DFT results

Task: estimate the r2SCAN result for TaC [Fm-3m] (remark: not checked against measurements).
Answer: bulk ballistic conductance per unit area along [001] at room temperature 0.941 ×10¹⁵ S/m²

Task: estimate the r2SCAN result for tetragonal Al3Zr [I4/mmm] (Al3Zr-type structure) (remark: not checked against measurements).
Answer: bulk ballistic conductance per unit area along [100] at room temperature 0.435 ×10¹⁵ S/m²